Simulation summary

Cu2SnSeS2 (space group Cmc21, orthorhombic) by r2SCAN meta-GGA → mean atomic volume 21.0 Å^3/atom
GeAsSe (space group Pnna) by r2SCAN with spin–orbit coupling → S (undoped, 900 K) -658 uV/K
Co3(BO3)2 (space group P21212, orthorhombic) by r2SCAN+U (remark: without LO-TO splitting) → highest Γ-point phonon frequency 1286 cm^-1
CsCl-type RhAl by r2SCAN meta-GGA (remark: without LO-TO splitting) → highest Γ-point phonon frequency 290 cm^-1
In2Se5 (space group C2/m, monoclinic) by r2SCAN+rVV10 → E_hull 55 meV per atom, E_coh per atom 3.11 eV atom⁻¹, volumetric mass density 5.44 g cm⁻³
CuP2 (space group P21/c, monoclinic) by r2SCAN meta-GGA → phonon cut-off frequency ν_max 497 cm^-1, average phonon frequency ⟨ω⟩ 260 cm^-1, equivalent Debye temperature for the first phonon frequency moment 499 K, maximum phonon gap width Δω_max 95 cm^-1, energy of zero-point lattice vibrations 48.4 meV per atom, isochoric specific heat capacity (298 K) 0.512 J/(g K)
ZnMnWO6 (space group P42nm, tetragonal), at 300 K by r2SCAN+U → a-axis lattice thermal conductivity of a single 100 nm grain 5.1 W/(m·K), grain-interior phonon thermal conductivity parallel to b at 100 nm grain size 5.1 W/(m·K), phonon thermal conductivity in the c direction inside one 100 nm grain 3.7 W/(m·K)
HfTi2N4 (space group Cmcm), electrons by r2SCAN with spin–orbit coupling (remark: The undoped crystal's own electrons and holes change the coefficient by 10 μV/K or more up to 10²⁰ per cm³ at 300 K, up to 10²⁰ at 600 K and up to 10²¹ at 900 K, and the second set's often at heavier doping and lower temperature too. Those values, of which some even have their sign reversed, hang on the overlap, and on giving electrons and holes the same relaxation time. r2SCAN can close a real gap. HSE06 gives these bands no gap) → Seebeck coefficient at room temperature and a carrier concentration of 1e+18 cm⁻³ 2 uV/K, Seebeck coefficient at room temperature and a carrier concentration of 1e+19 cm⁻³ 2 uV/K, Seebeck coefficient at room temperature and a carrier concentration of 1e+20 cm⁻³ 1 uV/K, Seebeck coefficient at room temperature and a carrier concentration of 1e+21 cm⁻³ -19 uV/K